{"compound": "monoclinic HfO2", "space_group": "#14", "system": "Ru_i, overall spin moment 1 μB when the defect charge is +3, 2 μB when it is +2", "method": "DD-r2SCAN", "remark": "the spin is unsure", "mass-weighted displacement ΔQ between the charge states (+3/+2) [amu^½ Å]": 4.02, "largest displacement of an atom between the charge states (+3/+2) [Å]": 0.47}